| Compound | Space group | Theory | Result |
|---|---|---|---|
| ScMnRh2 | P4/mmm | r2SCAN | C11 261 GPa; C12 109 GPa; C13 111 GPa; C33 249 GPa; C44 80.9 GPa; C66 67.2 GPa |
| LaMnRhSi2 | I-4m2 | r2SCAN | C11 206 GPa; C12 75.4 GPa; C13 79.0 GPa; C33 184 GPa; C44 91.8 GPa; C66 78.9 GPa |
| Sr2Al6O11 | Pnnm | r2SCAN | C44 49.5 GPa; C55 80.8 GPa; C66 72.7 GPa |
| Ba3Bi2FeO9 | P-3m1 | r²SCAN+U | C11 234 GPa; C12 84.2 GPa; C13 82.2 GPa; C33 235 GPa; C44 75.5 GPa; C14 0.4 GPa |
| Au3GaAl2 | P21/m | r2SCAN | C44 35.9 GPa; C55 51.5 GPa; C66 72.2 GPa; C15 8.6 GPa; C25 -0.6 GPa; C35 13.3 GPa |
| YAlSe3 | Pm | r²SCAN+rVV10 | C44 12.3 GPa; C55 6.2 GPa; C66 10.9 GPa; C15 0.2 GPa; C25 -1.4 GPa; C35 -0.5 GPa |
| BaLaMg2Ru | P4/mmm | r2SCAN | C11 72.8 GPa; C12 6.3 GPa; C13 21.5 GPa; C33 130 GPa; C44 19.8 GPa; C66 9.3 GPa |
| C2H6ClCuN7 | P2_1/c | r²SCAN+rVV10 | C46 -0.9 GPa |
| Mg5Pd6As | Cmmm | r2SCAN | C44 59.6 GPa; C55 54.9 GPa; C66 2.2 GPa |
| Ba2Cu(PO4)2 | C2/m | r2SCAN | C44 14.0 GPa; C55 27.2 GPa; C66 20.7 GPa; C15 1.3 GPa; C25 5.4 GPa; C35 -4.6 GPa |
| gamma-zirconium phosphate (Zr(H2PO4)(PO4)·2H2O) | - | r²SCAN+rVV10 | C44 4.2 GPa; C55 10.3 GPa; C66 13.8 GPa; C15 3.7 GPa; C25 6.9 GPa; C35 1.1 GPa |
| Fe2CoAl2B2 | Cmmm | r2SCAN | C11 372 GPa; C12 117 GPa; C13 126 GPa; C22 330 GPa; C23 117 GPa; C33 348 GPa |
| Zr2Ni3IrSi4 | P-4m2 | r2SCAN | C11 291 GPa; C12 102 GPa; C13 172 GPa; C33 279 GPa; C44 99.1 GPa; C66 90.5 GPa |
| C2H7MnO8P | P2_1/c | r²SCAN+U+rVV10 | C44 24.9 GPa; C55 24.2 GPa; C66 17.6 GPa; C15 6.8 GPa; C25 9.6 GPa; C35 21.7 GPa |
| Ti2FeNiPt2Ga2 | P-4m2 | r2SCAN | C11 282 GPa; C12 105 GPa; C13 177 GPa; C33 209 GPa; C44 84.6 GPa; C66 16.8 GPa |
| BaMg9Zn3 | C2/m | r2SCAN | C11 87.4 GPa; C12 16.4 GPa; C13 16.8 GPa; C22 77.1 GPa; C23 25.3 GPa; C33 83.9 GPa |
| Zr2AlGe | P2_1/m | r2SCAN | C44 129 GPa; C55 68.1 GPa; C66 66.9 GPa; C15 -24.9 GPa; C25 15.3 GPa; C35 -7.9 GPa |
| Ca3Ag2Ga9 | Immm | r2SCAN | C11 126 GPa; C12 52.3 GPa; C13 34.1 GPa; C22 113 GPa; C23 31.5 GPa; C33 124 GPa |
| Ba3SrO4 | Cmmm | r2SCAN | C11 133 GPa; C12 48.6 GPa; C13 56.5 GPa; C22 141 GPa; C23 48.2 GPa; C33 131 GPa |
| Bi2ZnF12 | P-1 | r²SCAN+rVV10 | C44 20.7 GPa; C55 22.4 GPa; C66 17.6 GPa; C14 -5.2 GPa; C15 -2.3 GPa; C16 3.3 GPa |
| BaCa2MgSe4 | Cmcm | r²SCAN+rVV10 | C44 7.5 GPa; C55 28.2 GPa; C66 36.7 GPa |
| TlMo2O2Cl7 | P-1 | r²SCAN+U+rVV10 | C24 -4.4 GPa; C25 -2.8 GPa; C26 -0.9 GPa; C34 -1.3 GPa; C35 1.6 GPa; C36 2.5 GPa |
| KBe2B3O7 | C2/c | r2SCAN | C44 34.8 GPa; C55 26.4 GPa; C66 67.6 GPa; C15 12.5 GPa; C25 -12.3 GPa; C35 8.6 GPa |
| BaTe2O6 | Cmcm | r2SCAN | C11 203 GPa; C12 33.1 GPa; C13 83.9 GPa; C22 102 GPa; C23 37.7 GPa; C33 245 GPa |
| Sc4Cu2In5 | P2/m | r2SCAN | C44 58.8 GPa; C55 37.1 GPa; C66 64.6 GPa; C15 -12.7 GPa; C25 1.4 GPa; C35 4.3 GPa |
| FePt2 | Immm | r2SCAN | C44 115 GPa; C55 53.7 GPa; C66 114 GPa |
| NaErO2 | C2/c | r2SCAN | C11 216 GPa; C12 81.7 GPa; C13 71.3 GPa; C22 256 GPa; C23 59.5 GPa; C33 139 GPa |
| BaLaZrN3 | P21/m | r2SCAN | C46 16.1 GPa |
| Hf3TiO8 | P-1 | r2SCAN | C24 29.7 GPa; C25 16.0 GPa; C26 -23.8 GPa; C34 9.9 GPa; C35 -8.7 GPa; C36 0.0 GPa |
| HoSnGe | Cmcm | r2SCAN | C11 140 GPa; C12 50.0 GPa; C13 63.7 GPa; C22 87.1 GPa; C23 42.9 GPa; C33 144 GPa |
| Ti3O3N2 | Cm | r2SCAN | C44 130 GPa; C55 88.0 GPa; C66 54.3 GPa; C15 7.2 GPa; C25 3.3 GPa; C35 -1.3 GPa |
| Mg3MnO2(BO3)2 | C2/m | r²SCAN+U | C46 -9.5 GPa |